According to PBE0, F on O's site next to interstitial F in monoclinic ZrO2 in P21/c (remark: F_O–F_i can rearrange into a lower defect) has a transition level above valence band (+1/0) of 1.08 eV and a transition level above valence band (0/-1) of 5.53 eV.

At the r2SCAN with HSE06 band edges level, interstitial Ca in CaMgSi in Pnma (remark: further charges may be stable) shows a transition level above valence band (+2/+1) of 0.24 eV, a transition level below conduction band (+2/+1) of 0.05 eV, a transition level above valence band (+1/0) of 0.28 eV and a transition level below conduction band (+1/0) of 0.01 eV.

According to r2SCAN+rVV10, the (110) surface plane of triclinic potassium tin selenide (K₂SnSe₃) in P1̄, triclinic (terminated by K over Se) has an outer atoms move out from slab middle (K) of -0.26 Å.

According to DFT (r2SCAN), the (110) surface plane of tetragonal intermetallic Co₃Ga₂Al in P4/mmm, tetragonal (terminated by Co₃Ga₂Al over Co₃Ga₂Al) has a moment within spheres of topmost atoms (Co) of 1.31 μB.